Calculated properties

Compound & Space group & System & Functional & Result \\
\hline
Zr3SnSe6Te2 & P1 & at 3 GPa & EV93 & density of states within about 0.4 eV of the Fermi level 0.218 states/eV per atom \\
NbW₂Mo₈ & C2/m, no. 12 & -1.6% (010) biaxial strain & HSE06 & calculated band gap 0.00 eV \\